First-principles data

non-crystalline Na2Si2O5, one triplet O2 molecule, at one cell's bottleneck, in a ring of 4 Na, 2 Si and 6 O atoms, centred 1.42 Å from the nearest atom of the undisturbed glass, closest contact O to O 2.56 Å by r²SCAN+rVV10 (remark: a learned potential made the glass; bonds of the glass change; the search can miss sites where the gas takes an electron or reacts) -> jump distance 6.2 Å, maximum net displacement of a glass atom in the jump over the barrier 0.2 Å, energy barrier for that single jump from its higher-energy side at coarser settings 0.95 eV, saddle-point energy of that single hop relative to its lower-energy endpoint (lower-precision settings) 1.09 eV
hydrogenated amorphous silicon carbonitride (SiCN:H) with 21% H (modelled as Si46N32C26H28), one Kr atom, at one cell's bottleneck, in a ring of 10 Si, 7 C and 3 N atoms, centred 1.73 Å from the nearest atom of the undisturbed glass, closest contact Kr to H 2.34 Å by r²SCAN+rVV10 (remark: the glass is a bond-switching model) -> jump distance 4.8 Å, maximum net displacement of a glass atom in the jump over the barrier 0.4 Å, energy barrier for that single jump from its higher-energy side at coarser settings 0.90 eV, saddle-point energy of that single hop relative to its lower-energy endpoint (lower-precision settings) 1.05 eV
non-crystalline GeS2, one triplet O2 molecule, in the limiting constriction of one cell, whose centre lies 2.62 Å from the nearest atom of the undistorted network, shortest contact 2.84 Å for O···S by r²SCAN+rVV10 (remark: a learned potential made the glass; the search can miss sites where the gas takes an electron or reacts; the top is approximate, as no saddle converged) -> jump distance 8.3 Å, maximum net displacement of a glass atom in the jump over the barrier 0.2 Å, energy barrier for that single jump from its higher-energy side at coarser settings 0.35 eV, saddle-point energy of that single hop relative to its lower-energy endpoint (lower-precision settings) 0.48 eV
non-crystalline GeSe, one H2 molecule, at one cell's bottleneck, in a ring of 11 Ge and 5 Se atoms, centred 2.08 Å from the nearest atom of the undisturbed glass, closest contact H to Se 2.41 Å by r²SCAN+rVV10 (remark: a learned potential made the glass) -> jump distance 4.6 Å, maximum net displacement of a glass atom in the jump over the barrier 0.5 Å, energy barrier for that single jump from its higher-energy side at coarser settings 0.44 eV, saddle-point energy of that single hop relative to its lower-energy endpoint (lower-precision settings) 0.75 eV